Simulation summary

r2SCAN predicts that fcc Tl has a Tl 6s projected DOS at the Fermi level (states/eV per Tl atom) of 0.11 and a Tl 6p projected DOS at the Fermi level (states/eV per Tl atom) of 0.47.
r²SCAN+U predicts that K2CePuO4 (P2/m) has a magnetic moment per atom of 0.75 Bohr magnetons per atom.
r2SCAN predicts that FeNi5Pt2 (I4/mmm) has a site-projected magnetic moment of Fe of 3.20 μ_B and a site-projected magnetic moment of Pt of 0.22 μ_B.
r²SCAN+rVV10 gives recoil-free γ-ray resonance absorption by tin-119 in Cs3SnCl6 (P21/c) a δIS (Sn, rel. to CaSnO3 or SnO2) of 2.72 mm/s, a nuclear quadrupole splitting of Sn of -0.10 mm/s, a principal EFG component Vzz at the Sn site of 1.20 ×10²¹ V/m² and a (Vxx − Vyy)/Vzz at the Sn site of 0.15.
r2SCAN predicts that Pd3CrSe4 (P-43m) has a plasma energy of 2.44 eV, a root-mean-square Fermi velocity of 2.55 ×10⁵ m/s and a resistivity–mean free path product (ρλ) of 24.2 ×10⁻¹⁶ Ω m².
r2SCAN predicts that Ca3Zn3Te2O12 (Ia-3d) has a CBM effective mass of 0.40 mₑ.
r²SCAN+rVV10 predicts that AgPbMgCl5 (C2/c) has a size of the Mg NMR quadrupolar coupling CQ of 7.99 MHz and a highest NQR transition frequency for Mg of 2.15 MHz.
r²SCAN+U+rVV10 gives Cs2CrI4 (I4/mmm) a spin polarization of the current of 100 %.